Computed values

Within ωB97M-V/C-PCM//B3LYP-D4, the H₃PO₄-promoted aqueous-phase hydrolysis of the Si-O linkage in the SiF₃-OSiF₃ cluster representing SiO₂ (extra explicit waters: 3, etchant: 1 M, mechanism: associative) (remark: this method missed its lab check) is found to have a Gibbs free energy of activation ΔG‡ at 25 °C for the greatest climb from the reactants or any previously reached minimum of 40.7 kJ/mol and a log10 k (Eyring, per bond, k in s⁻¹, 25 °C, 1 M etchant) of 5.7. the wet-etch step in which aqueous HF₂⁻ breaks the Ti-O bond of the TiO₂ cluster model Ti(OH)₃-OTi(OH)₃ (extra explicit waters: 3, etchant: 1 M, path: new group binds to the metal first) was studied in ωB97M-V/SMD//B3LYP-D4 (remark: this method missed its lab check; the metal has fewer neighbors than in many solids, so may react far more easily than its film; the metal may hold too few waters; ωB97M-V's barriers on metals are below measured ones; forms with a further bridge, which can be much lower, were left out), where its Gibbs free energy of activation ΔG‡ at 25 °C for the greatest climb from the reactants or any previously reached minimum equals 29.7 kJ/mol and its log10 k (Eyring, per bond, k in s⁻¹, 25 °C, 1 M etchant) equals 7.6. Si-Si bond oxidation in an aqueous medium with HO₂⁻ as the oxidant (silicon represented by a SiH(SiH₃)₂-SiH₃ cluster) (explicit solvation by 4 extra waters, 1 molar etchant, oxidation in more than one elementary step) was studied in PBE0-D3(BJ)/SMD//B3LYP-D4 (remark: this method missed its lab check), where its Gibbs free energy of activation ΔG‡ at 25 °C for the greatest climb from the reactants or any previously reached minimum equals 46.0 kJ/mol and its log10 k (Eyring, per bond, k in s⁻¹, 25 °C, 1 M etchant) equals 4.7. Within LC-ωPBE-D3(BJ)/SMD//B3LYP-D4, Ge-Si bond oxidation by H₂O₂ + HF in water (SiGe, cluster model Ge(OH)₃-SiH₃) (nonconcerted oxidation, 3 additional explicit H₂O, 1 M preformed etchant complex) (remark: this method missed its lab check; ωB97M-V's barriers for Ge and SiGe are far above those from measured etch rates) is found to have a Gibbs free energy of activation ΔG‡ at 25 °C for the greatest climb from the reactants or any previously reached minimum of 101.3 kJ/mol and a log₁₀(k_TST/s⁻¹) per bond (25 °C, [preassociated etchant] = 1 M) of -5.0.